First-principles data

bare W(110) slab, MoCl5 adsorbed on a full inhibitor layer of acetone (bound by acetone → C3H5O* + ½ H2; 4.7 per nm²), less one molecule per cell,, in-plane cell area 1.48 nm², pressure of the gas 10 Pa by transition-state theory on r²SCAN+rVV10 (remark: not checked against measurements; the inhibitors move aside, over an unknown barrier; with estimated vibrations) -> lg θeq for molecular adsorption at 400 °C, with no reactions considered 0.0
clean TiN(100) surface, tricarbonyl(1,3-cyclohexadiene)ruthenium adsorbed on a full inhibitor layer of 3-hexyne (bound by hexyne → C6H9* + ½ H2; 2.8 per nm²), slab cell with a surface area of 1.78 nm² by optB88-vdW//r²SCAN+rVV10 (remark: not checked against measurements) -> molecular E_ads, negative for exothermic adsorption -0.68 eV
amorphous SiO2 surface bearing 4.1 OH groups per nm², reaction O-[C3H9Si]* + AlHMe2 → O-AlHMe* + [C3H9Si]Me (AlHMe2 = hydridodimethylaluminium) at a full inhibitor layer of (dimethylamino)trimethylsilane (bound by SiMe3(NMe2) + H* → SiC3H9* + C2H7N; 2.8 per nm²), less one molecule per cell,, in-plane cell area 1.45 nm², pressure of the gas 10 Pa by transition-state theory on r²SCAN+rVV10 (remark: not checked against measurements; one patch of a glass that a learned potential made; the slab has a lower form; with estimated vibrations) -> log10 of the prefactor of the reaction from the adsorbed state in s⁻¹ at 250 °C 13.2, log10(k/s⁻¹) from the adsorbed state at 250 °C -2.6
amorphous HfO2 with 6.7 OH per nm², reaction O-H* + InCp → O-In* + CpH (InCp = (cyclopentadienyl)indium) at a full inhibitor layer of (dimethylamino)trimethylsilane (bound by SiMe3(NMe2) + H* → SiC3H9* + C2H7N; 2.5 per nm²), 1.19 nm² cell, gas at 10 Pa by transition-state theory on r²SCAN+rVV10 (remark: not checked against measurements; one patch of a glass that a learned potential made; with estimated vibrations) -> Arrhenius activation energy of the reaction from the adsorbed state at 250 °C 1.10 eV, log10 of the prefactor of the reaction from the adsorbed state in s⁻¹ at 250 °C 12.5, log10(k/s⁻¹) from the adsorbed state at 250 °C 2.0, log10 of the reverse rate constant in s⁻¹ at 250 °C 4.7, Arrhenius activation energy for product desorption into the gas phase at 250 °C 0.40 eV, log10(A_des / s⁻¹) for the gaseous product at 250 °C 16.0